Calculated properties

When the band of the antisymmetric C-H stretch of CH3 bonded to N (the lower in wavenumber of 2 such; 6 modes per cell) at the reacting site after the step Hf-O-H* + Hf(NMe2)4 → Hf-O-Hf(NMe2)3* + HNMe2 (earlier: HfCl4 binds at O-H and loses Cl as HCl, then H2O replaces the grafted group's Cl with OH, releasing HCl (three times)) on α-cristobalite SiO2(101) with 4.9 single silanols per nm² (1.6 nm² cell) is calculated with rev-vdW-DF2 (remark: such values missed their lab check in r2SCAN+rVV10; the product may have lower forms), the intensity-weighted band centre (harmonic) is 2897 cm^-1.